[r2SCAN+rVV10] PbRa2Se3 in Immm: NN Pb–Se separation = 3.17 angstrom, NN Ra–Se separation = 3.30 angstrom